Computed values

Compound & Space group & System & Functional & Work of adhesion to Mg(0001) by r2SCAN [J/m²] & Wetting ratio with Mg(0001) by r2SCAN & Energy of the interface with Mg(0001) by r2SCAN [J/m²] \\
\hline
orthorhombic Ir$_2$Mg$_2$B & Immm & partner: Mg(0001) & DFT (r2SCAN) & 0.86 & 0.70 & 0.98 \\